With GGA-PBEsol, we obtain for the IrO$_{2}$(100) surface (P4$_{2}$/mnm) (17.9 Å film) a work function φ of 6.09 eV.
With GGA-PBEsol, we obtain for the B2 TiOs(110) surface (Pm$\bar{3}$m) (10.8 Å film) a work function φ of 4.78 eV.
Calculations on a (110) thin film of MnGa (about 9 Å thick ({100} on the underlying cubic axes)) with revPBE yield a work function φ of 4.33 eV.
Calculations on the gamma-TiCu(101) surface (P4/nmm) (11.1 Å film) with GGA-PBE yield a work function φ of 4.31 eV.
Calculations on a (11$\bar{2}$0) thin film of LuB$_{2}$ (about 10 Å thick, with Y for the outermost Lu) with LDA yield a work function φ of 3.22 eV.
Calculations on the TaP$_{4}$(001) surface (C2/c) (5.5 Å film) with GGA-PBE yield a work function φ of 5.12 eV.
With GGA-PBE, we obtain for the HfTiRuCu(110) surface (P4mm) (4.4 Å film) a work function φ of 3.57 eV.
With GGA-PBE, we obtain for the ScVAl$_{2}$(110) surface (Pmmm) (9.1 Å film) a work function φ of 4.00 eV.
Calculations on a sheet of PbCdTe2 (P63mc) (1 layer) with LDA (remark: doubtful) yield a work function φ of 3.27 eV.
With revPBE, we obtain for the Au$_{3}$Bi(100) surface (Pmmn) (11.6 Å film) a work function φ of 4.47 eV.
With GGA-PBE, we obtain for the Pt$_{2}$GeSi(100) surface (Pmma) (4.9 Å film) a work function φ of 4.95 eV.
Calculations on a nanosheet of CuSnO$_{2}$ (P4mm) (4 layers) with PBE+D3(BJ) (remark: doubtful) yield a work function φ of 5.17 eV.